First-principles data

compound & symmetry & case & method & remark & surface energy [J/m²] \\
\hline
MgCd2ZnSe4 & I-4 & (102) surface & r²SCAN+rVV10 & - & 0.53 \\
Hf$_4$Se & I$\bar{4}$2d & (101) facet & r2SCAN & - & 1.37 \\
CoCuAl3 & P3m1 & (20-21) surface, no spin & r2SCAN & - & 1.84 \\
Sc$_3$Fe$_7$B$_2$ & R$\bar{3}$m & (0001) facet & r2SCAN & - & 2.36 \\
NaZnSb$_2$ & Pmmn & (101) facet & r²SCAN+rVV10 & - & 0.50 \\
S & R$\bar{3}$ & (10$\bar{1}$0) facet & r²SCAN+rVV10 & - & 0.20 \\
Cd$_2$ZnSe$_2$S & Cmc2$_1$ & (110) facet & r²SCAN+rVV10 & - & 0.49 \\
Sc$_4$ZnAl$_3$ & R$\bar{3}$m & (01$\bar{1}$8) facet & r2SCAN & - & 1.43 \\
BaLa$_2$PdO$_5$ & P4/mbm & (101) facet & r2SCAN & - & 1.14 \\
In$_4$Te$_3$ & Pnnm & (010) facet & r²SCAN+rVV10 & - & 0.37 \\
CaMgZnAs$_2$ & P3m1 & (10$\bar{1}$1) facet & r²SCAN+rVV10 & - & 0.67 \\
BaSrZnP₂ & Cmc2₁ & (150) facet & r²SCAN+rVV10 & - & 0.88 \\
MgSn$_2$Bi$_2$ & Cmc2$_1$ & (021) facet & r²SCAN+rVV10 & - & 0.40 \\
Ag$_7$Al$_3$ & C2/m & (310) facet & r2SCAN & - & 1.01 \\
CuMg$_2$AlSe$_4$ & I$\bar{4}$2m & (110) facet & r²SCAN+rVV10 & - & 0.63 \\
MgHg3Se4 & P-43m & (100) surface & r²SCAN+rVV10 & may be polar & 1.34 \\